Computed values

Task: estimate the PBEsol result for the band of the bend of GeH bonded to three Ge (6 modes per cell) at the reacting site before the step Ge-H* + MoO2Cl2 → Ge-MoO2Cl* + HCl on Ge(100)-(2×1), with one H on each dimer atom (1.3 nm² cell) (remark: not checked against measurements; rough, from few k-points).
Answer: infrared intensity (per cell, summed over both in-plane directions) 3300 km/mol

Q: What does LDA give for O-deficient, Er-doped monoclinic HfO2 (P21/c), 6.25% of cation sites holding Er and 1.56% of O sites empty for charge neutrality (coherent with the (111) plane of the polar phase at +2% biaxial strain, in its own most stable orientation, one SQS supercell (Hf30Er2O63)) (remark: not checked against measurements)?
A: The shortest edge of the pseudocubic cell is 4.913 Å, the middle edge of the pseudocubic cell is 5.065 Å and the longest edge of the pseudocubic cell is 5.267 Å.

Task: estimate the a collision-limit estimate on ωB97M-V//PBE0-D3(BJ) result for the gas-phase reaction Ga(NEtMe) → Ga + NEtMe (remark: not checked against measurements).
Answer: log10 of an upper bound on the high-pressure rate constant in s⁻¹ (200 °C) -16.1, log10 of an upper bound on the high-pressure rate constant in s⁻¹ (300 °C) -10.4 and log10 of an upper bound on the high-pressure rate constant in s⁻¹ (400 °C) -6.4

Task: estimate the PBEsol result for orthorhombic IrLuSi [Pnma, #62] (r2SCAN-optimized geometry with lattice parameters b < a < c).
Answer: ballistic conductance per area (across the (111) plane) 0.275 ×10¹⁵ S/m²

Task: estimate the ωB97M-V//ωB97X-D3(BJ) result for the fragmentation of gaseous SiFI⁺ to SiI⁺ and a neutral F atom (remark: not checked against measurements).
Answer: dissociation energy at 0 K 3.83 eV

Q: What does r2SCAN give for scandium-doped wurtzite GaN (50% of cation sites) (Ga24Sc24N48 SQS (one configuration), (0001) film strained biaxially by -3%, homogeneous +P to -P or reverse switching through the layered hexagonal structure) (remark: the same calculation in r2SCAN+rVV10 missed its lab check; real films switch at far lower fields)?
A: The intrinsic coercive field from the path's steepest slope (forward) is 27.7 MV/cm and the intrinsic coercive field from the path's steepest slope (backward) is 27.1 MV/cm.

Q: What does ωB97X-D3(BJ) give for the gas-phase oxidative addition Rh(MeCp) + Si2H6 → Rh(MeCp)(SiH3)2?
A: The Si-Si distance (broken bond, in the product) is 2.92 Å, the Si-Si Mayer bond order (broken bond, in the product) is 0.20, the Rh-Si distance (shorter new bond in the product) is 2.31 Å, the Rh-Si Mayer bond order (shorter new bond in the product) is 0.87, the Rh-Si distance (longer new bond in the product) is 2.32 Å and the Rh-Si Mayer bond order (longer new bond in the product) is 0.86.

Q: What does DLPNO-CCSD(T)/CBS//B3LYP-D4 plus ωB97M-V/SMD solvation give for the aqueous reaction H2O2 + Si(OH)3(SiH2OH) → H2O + Si(OH)3(OSiH2OH) (undissociated molecules at 1 mol/L in pure water, no explicit solvent) (remark: checked against only a few measurements)?
A: The Gibbs energy of reaction at 25 °C is -593.4 kJ/mol.